When ScYSe$_{3}$ (P2$_{1}$/m, No. 11) is calculated with r2SCAN, the volume is 27.0 Å³ per atom.